First-principles data

Ti3GaO (Cmcm), (110) surface, 5.9 Å film by LDA -> work function 3.56 eV
Ga1 La2 Ni2(100) surface (No. 127), 10.8 Å slab by r2SCAN+rVV10 -> work function 2.61 eV
Be2Zn5S4Se3 (R3m), neutral Zn interstitial, 56-atom cell, from the pure elements by r2SCAN+D3(BJ) (remark: doubtful: it includes the strain energy of another functional's geometry) -> E_form 3.97 eV
zinc-blende BP (No. 216) by HSE06 -> calculated electronic band gap 1.96 eV; vs lab value: band gap = 2.0 eV (adamantine, 300 K)
C1 Si1 Zr2(100) surface (No. 31), 4.8 Å slab by PBEsol -> work function 3.51 eV
La3 P2 (No. 166), neutral phosphorus monovacancy, 35-atom simulation cell by r2SCAN -> DOS within ~0.4 eV of E_F 0.976 states/eV per atom
Pb4Hg4Se7S (P3m1) by PET-MAD-S 1.6 (machine-learned potential) -> elastic modulus C44 9.18 GPa, maximum phonon frequency at Γ (simulation cell) 219.0 cm^-1, ΔE_mix vs. P3m1 PbHgS2 and P3m1 PbHgSe2 5.823 meV/atom, Poisson's ratio (Hill) 0.359, polycrystalline longitudinal elastic wave velocity v_l 2.667 km/s, v_t (polycrystal) 1.250 km/s
B4 Hf5 N4 Sn3 (No. 8) by AM05 -> DOS within ~0.4 eV of E_F 0.257 states/eV per atom
Pb2SnSe2Te (P3m1), neutral Se-on-Te antisite, 24-atom cell, from the pure elements by HSE06 -> E_form -0.22 eV
B1 S2 Se3 Y6(010) surface (No. 12), 11.7 Å slab by PBEsol -> work function 2.72 eV
Hf3 S3 Se2 Te1 (No. 156), arsenic on the tellurium site, 1 of 4 replaced by HSE06+D3(BJ) -> DOS within ~0.4 eV of E_F 0.073 states/eV per atom
ordered Rb0.8K0.2F (No. 71), neutral fluorine monovacancy (site 2 of 3), supercell size: 30 atoms, reference: pure elements by SevenNet-0 (machine-learned potential) -> E_form 3.70 eV
P2 Rh5 Y2 (No. 123), neutral phosphorus monovacancy, supercell size: 36 atoms, reference: pure elements by HSE06 (remark: doubtful: it includes the strain energy of another functional's geometry) -> E_form 4.49 eV
Fe1 Sb2 Zr6 (No. 157), scandium on the zirconium site (14-fold site), 1 of 18 replaced by HSE06 -> substitutional energy 0.07 eV
TiPdIn, (10-10) film, about 8 Å thick, with Ga for the outermost In by TM -> DOS within ~0.2 eV of E_F 0.925 states/eV per atom
Al2 B4 Mo1 Ni3 (No. 8) by vdW-DF -> DOS within ~0.4 eV of E_F 0.326 states/eV per atom
C1 Fe2 P1 Sc1 (No. 63) by PBEsol -> volume 11.4 Å^3/atom
Al1 Ga1 N1 Sb1(010) surface (No. 9), 7.5 Å slab by PBEsol -> electron affinity 3.93 eV
Nb1 Ni1 (No. 129) by TM -> DOS within ~0.4 eV of E_F 0.709 states/eV per atom
SrAgCu (I-4m2) by PET-MAD-S 1.6 (machine-learned potential) (remark: without LO-TO splitting) -> highest phonon wavenumber at q = 0 (without LO–TO splitting) 205 cm^-1
Ga1 P3 Se4 Y8 (No. 166), neutral antisite selenium on the phosphorus sublattice, supercell size: 32 atoms, reference: pure elements by PBEsol -> E_form -0.31 eV
Bi1 In10 Sn4 (No. 87) by r2SCAN+SOC (remark: doubtful: it includes the strain energy of another functional's geometry) -> ΔE_f 0.07 eV per atom
As3 B1 Ga4 Sb2 (No. 160), neutral hydrogen interstitial, supercell size: 40 atoms, reference: pure elements by LDA (remark: doubtful: it includes the strain energy of another functional's geometry) -> E_form 0.25 eV
Cs1 I6 Mn1 Rb1 (No. 216) by PBEsol+U+SOC (remark: doubtful: it includes the strain energy of another functional's geometry) -> ΔE_mix vs. Fm-3m Rb2MnI6 and Fm-3m Cs2MnI6 0.230 meV/atom